- tetragonal RbMnCl₂Br in I4/mcm, no. 140, neutral bromine-on-manganese antisite, 40-atom cell: DFT (PBEsol) net spin moment of the cell 2 μB, largest spin moment on one atom 4.378 μB